AuAl₈ (No. 139)
functional: EAM (force field)
lowest optical phonon frequency at Γ (imaginary shown as negative): 90.12 cm⁻¹

Cs₃NaTe₄ (No. 71)
functional: PET-MAD-S 1.6 (machine-learned potential)
lowest optical phonon frequency at Γ (imaginary shown as negative): 23.68 cm⁻¹

ScNbCo₂ (No. 123)
functional: PET-OMat-S (machine-learned potential)
lowest optical phonon frequency at Γ (imaginary shown as negative): 127.3 cm⁻¹

CoPdNi2 (R3m)
functional: EAM (force field)
lowest optical phonon frequency at Γ (imaginary shown as negative): 70.07 cm⁻¹

MoMnFeAl (No. 216)
functional: MACE-MPA-0 (machine-learned potential)
lowest optical phonon frequency at Γ (imaginary shown as negative): 180.3 cm⁻¹

Ti₂NbIn (No. 63)
functional: PET-OMat-S (machine-learned potential)
lowest optical phonon frequency at Γ (imaginary shown as negative): 83.24 cm⁻¹

HfMoN₂ (No. 62)
functional: PET-OMat-S (machine-learned potential)
lowest optical phonon frequency at Γ (imaginary shown as negative): 90.48 cm⁻¹

CdZn₄S₂Se₃ (No. 160)
functional: PET-OMat-S (machine-learned potential)
lowest optical phonon frequency at Γ (imaginary shown as negative): 33.76 cm⁻¹

MoCo₂Pt (No. 119)
functional: EAM (force field)
lowest optical phonon frequency at Γ (imaginary shown as negative): 142.7 cm⁻¹

V₅Al₂ (No. 12)
functional: GGA-PBEsol
lowest optical phonon frequency at Γ (imaginary shown as negative): 149.9 cm⁻¹

Fe₂Rh₆B (No. 225)
functional: PET-OMat-S (machine-learned potential)
lowest optical phonon frequency at Γ (imaginary shown as negative): 58.28 cm⁻¹

CaCoF₄ (No. 88)
functional: MACE-MPA-0 (machine-learned potential)
lowest optical phonon frequency at Γ (imaginary shown as negative): 83.72 cm⁻¹

digallium pentatelluride (No. 12)
functional: rVV10
lowest optical phonon frequency at Γ (imaginary shown as negative): 40.82 cm⁻¹

La₂NiGa₆ (No. 225)
functional: GGA-PBEsol
lowest optical phonon frequency at Γ (imaginary shown as negative): 83.19 cm⁻¹

LaRu₂GeP (No. 107)
functional: GGA-PBEsol
lowest optical phonon frequency at Γ (imaginary shown as negative): 116.1 cm⁻¹

Ti₆Co₅Cu (No. 71)
functional: r²SCAN
lowest optical phonon frequency at Γ (imaginary shown as negative): 88.25 cm⁻¹

Ba₄Ag₂O (No. 11)
functional: SevenNet-0 (machine-learned potential)
lowest optical phonon frequency at Γ (imaginary shown as negative): -26.40 cm⁻¹

MgZn₂F₆ (No. 162)
functional: SevenNet-0 (machine-learned potential)
lowest optical phonon frequency at Γ (imaginary shown as negative): 77.66 cm⁻¹

Ti₂Co₂Pd (No. 127)
functional: PET-OMat-S (machine-learned potential)
lowest optical phonon frequency at Γ (imaginary shown as negative): 83.77 cm⁻¹

NbNiSi (No. 129)
functional: GGA-PBEsol
lowest optical phonon frequency at Γ (imaginary shown as negative): 148.7 cm⁻¹

K₂PtSb₂ (No. 63)
functional: PET-MAD-S 1.6 (machine-learned potential)
lowest optical phonon frequency at Γ (imaginary shown as negative): 20.28 cm⁻¹

CaIrGa₃ (No. 107)
functional: GGA-PBEsol
lowest optical phonon frequency at Γ (imaginary shown as negative): 79.01 cm⁻¹

Sb₆Se₄Te₅ (No. 12)
functional: MACE-MPA-0+D3(BJ) (machine-learned potential)
lowest optical phonon frequency at Γ (imaginary shown as negative): 42.40 cm⁻¹

ZrPd₅In₄ (No. 123)
functional: GGA-PBEsol
lowest optical phonon frequency at Γ (imaginary shown as negative): 38.40 cm⁻¹

MgZn₂Se₃ (No. 119)
functional: GGA-PBEsol
lowest optical phonon frequency at Γ (imaginary shown as negative): 60.75 cm⁻¹

LiNbIrAl (No. 216)
functional: MACE-MPA-0+D3(BJ) (machine-learned potential)
lowest optical phonon frequency at Γ (imaginary shown as negative): 169.8 cm⁻¹

VMoMnFeAl (No. 160)
functional: GGA-PBEsol
lowest optical phonon frequency at Γ (imaginary shown as negative): 236.7 cm⁻¹

Nb₄W₃ (No. 166)
functional: GGA-PBEsol
lowest optical phonon frequency at Γ (imaginary shown as negative): 127.5 cm⁻¹

MnCo₃B₂ (No. 42)
functional: GGA-PBEsol
lowest optical phonon frequency at Γ (imaginary shown as negative): 182.8 cm⁻¹

Pd₂Au₂Al (No. 139)
functional: GGA-PBEsol
lowest optical phonon frequency at Γ (imaginary shown as negative): 70.83 cm⁻¹

ScNiSn (No. 216)
functional: GGA-PBEsol
lowest optical phonon frequency at Γ (imaginary shown as negative): 172.4 cm⁻¹

Nb₂Te₃ (No. 11)
functional: PET-OMAD-S (machine-learned potential)
lowest optical phonon frequency at Γ (imaginary shown as negative): 67.63 cm⁻¹